When anti-CdI2-type ditantalum carbide is calculated with DFT (PBE), the density of states within about 0.4 eV of the Fermi energy is 0.264 states/eV per atom. When the (11-20) facet of ZrTiN2 (R-3m, rhombohedral) (slab thickness = 6.2 Å) is calculated with DFT (PBEsol), the surface formation energy is 2.89 J/m². We ran PBE+D4 on a neutral vacancy on the tellurium sublattice (VTe) in ZnHgSTe (P3m1, trigonal) (36-site supercell, all Δμ = 0 relative to the elemental phases) (remark: doubtful: it includes the strain energy of another functional's geometry) and found that its formation energy E_f is 1.99 eV. When zinc incorporated on the gallium sublattice (ZnGa) (site 2 of 5) in InGa5As6 (P3m1, trigonal) (substitution level 1/20) is calculated with r2SCAN meta-GGA, the substitution energy E_sub is 0.61 eV. We ran r2SCAN meta-GGA on zinc incorporated on the manganese sublattice (ZnMn) in B2 PdMn (Pm-3m, cubic) (substitution level 1/16) and found that its density of states within about 0.4 eV of the Fermi energy is 0.457 states/eV per atom, its spin polarisation near the Fermi level is -3.13 %, its net spin magnetic moment per cell is 4.853 Bohr magnetons and its largest single-site spin moment (m_max) is 4.186 Bohr magnetons. We ran r2SCAN meta-GGA on indium incorporated on the cadmium sublattice (InCd) (site 2 of 3) in Mg3Cd3SeTe5 (P3m1, trigonal) (11.1% In doping) and found that its computed largest energy gap near the Fermi level is 1.211 eV and its computed electronic gap between occupied and empty levels is 0.000 eV. Measurements on undoped GaP (F-43m) find a band gap of 2.24 eV (300 K). When a neutral vacancy on the gallium sublattice (VGa) in GaP (gallium monophosphide) (supercell of 32 atoms) is calculated with HSE06+D3(BJ) (remark: doubtful: the moment doesn't fit the electron count, so bands are partly filled on this k-mesh), the computed largest energy gap near the Fermi level is 1.704 eV, the computed electronic gap between occupied and empty levels is 0.000 eV, the net spin magnetic moment per cell is 0.750 Bohr magnetons and the largest single-site spin moment (m_max) is 0.092 Bohr magnetons. We ran DFT-LDA on an ultrathin sheet of rhombohedral molybdenum(IV) sulfide (3 ML) and found that its hole effective mass (harmonic mean over directions) is 0.704 m0. When In2GaBAlSb5 (C2) is calculated with PET-OMat-S (machine-learned potential), the bulk elastic modulus is 47 GPa. We ran PBE+D3(BJ) on Pb substituting for In (site 4 of 4) in In4Se3S (C2/m) (12.5% Pb) and found that its a-axis length is 34.11 Å, its b-axis length is 4.012 Å, its unit-cell edge length c is 7.010 Å, its average distance from the dopant site to its 4 nearest neighbors is 2.848 Å and its atomic volume change ΔΩ/Ω0 is 2.372 %. Measurements on ZrC (Fm-3m) find a mean surface energy of 0.9 J/m². We ran PET-OMAD-S (machine-learned potential) on the (001) surface of rock-salt ZrC (Fm-3m) (7.1 Å film) and found that its surface formation energy is 1.82 J/m². Experiment gives bulk Ga2S3 (Cc) a band gap of 2.8 eV. When the (11-20) facet of Ga2S3 (digallium trisulfide) (R-3c, rhombohedral) (slab thickness = 12.4 Å) is calculated with DFT (PBE), the computed direct band gap is 1.241 eV.